First-principles data

gallium on the silicon site near the interface of SiO$_{2}$ on polar-face Al$_{0.25}$Ga$_{0.75}$N (5.8 Å into amorphous SiO$_{2}$ from interface 2 (N face, (000$\bar{1}$), of Al$_{0.25}$Ga$_{0.75}$N), site bonded to 4 O) was studied in hybrid DFT (HSE06) (remark: one site in one model; this method missed its lab check), where its A$_{iso}$(17O) of the atom with the highest spin population, q = 0 equals -49.5 MHz.
Within harmonic transition-state theory on RPBE//rev-vdW-DF2, the reaction Ir(CH2CHCH2)* → Ir(CH2CHCH)* + H* on Si-terminated IrSi(011) (axes b < a < c) precovered with 15.3 Si per nm² (1.57 nm² cell) (remark: the surface itself rearranges; an adsorbed state may be short-lived; the layer is metastable) is found to have a log10(k$_{1}$/s⁻¹), forward step, T = 200 °C of -11.4, a log10(k$_{1}$/s⁻¹), forward step, T = 300 °C of -7.1 and a log10(k$_{1}$/s⁻¹), forward step, T = 400 °C of -4.1.
Within r²SCAN on HSE06 geometries, La on Hf's site next to interstitial Li in monoclinic HfO2 (P21/c) (charge +1, spin 1/2, about C1 symmetry, nucleus: O with 1 Li at 2.02 Å, 2 Hf at 2.03 to 2.11 Å, 1 O at 2.13 Å and 1 La at 2.45 Å, 2.13 Å from the atom with the most spin) is found to have a ¹⁷O nuclear quadrupole coupling e²Qq/h of -5.19 MHz and a local spin population from Voronoi analysis of 0.359 electrons.
Within hybrid DFT (HSE06), a pair made of substitutional Na on the Mg site and substitutional Na on the Mg site in B1 MgO (charge -1, spin 1/2, about C2v symmetry, nucleus: Mg with 6 O at 2.07 to 2.19 Å, 4.49 Å from the atom with the most spin, mean of 2 alike) (remark: HSE06, which gave the structure, may spread the hole too far; the isotropic part lacks core polarization) is found to have a magnesium-25 hyperfine interaction along the principal axis of weakest coupling of 0.60 MHz, a magnesium-25 hyperfine interaction along the principal axis of second-strongest coupling of 1.21 MHz and a principal value of A(²⁵Mg) with the greatest magnitude of 1.21 MHz.